First-principles data

formula  space group  system  functional  remark  substitution energy [eV]
Sc4BiSe2  P2_1/m  Sb incorporated on the Bi sublattice (Sb_{Bi}), 1 in 4  r2SCAN  -  -0.7
AlB3N4  P-43m  Ga incorporated on the B sublattice (Ga_{B}), 1 in 12  rVV10  doubtful: it includes the strain energy of another functional's geometry  1.8